Simulation summary

When DyAlO3 in Pnma is calculated with PBE0 (remark: 4f levels left out), the computed smallest direct band-gap energy E_g,dir is 8.27 eV and the computed band gap in the presence of spin-orbit coupling is 8.20 eV. When the Au4Pb3(041) surface in Cmcm, #63 is calculated with r2SCAN, the work function Φ is 4.19 eV.